Computed values

4H-SiC, Co interstitial defect (Co$_{i}$), 4H polytype, charge +1, spin 1, about C3v symmetry, nucleus: C with 4 Si at 1.87 to 1.98 Å and 1 Co at 2.12 Å, 2.12 Å from the atom with the most spin, mean of 3 alike by DD-PBE0 on HSE06 geometries → isotropic ¹³C hyperfine coupling constant 11.6 MHz, b(¹³C) (where A∥ = a + 2b) 2.42 MHz, spin-up minus spin-down electron count in the atom's Voronoi cell 0.015 electrons